Computed values

| crystal | symmetry | case | functional | remark | mean electron mass [m_e] |
|---|---|---|---|---|---|
| tetragonal ordered BaHf0.5Zr0.5O3 | P4/mmm | on the lattice of Pb2HfZrO6 | DFT-PBEsol | - | 0.47 |
| orthorhombic GaBO2S | Ima2 | - | DFT (r2SCAN) | - | 0.37 |
| rhombohedral LiCd5O3F5 | R3m | - | PBE+D3(BJ) | - | 0.26 |
| orthorhombic Ga3P2As | Imm2 | -1.2% uniaxial strain along [001] | DFT (r2SCAN) | - | 0.31 |
| cubic K2VNbO6 | Fm-3m | - | DFT (LDA) | doubtful | 0.37 |
| rhombohedral PbSi6C7 | R3m | - | GFN1-xTB (tight binding) | - | 0.54 |
| trigonal Pb3Zn3TeS2Se3 | P31m | - | GLLB-SC | - | 0.53 |
| rhombohedral BiSbSTe2 | R3m | +2% biaxial strain in the (0001) plane, other dimensions held | PBE+D3(BJ) | - | 0.20 |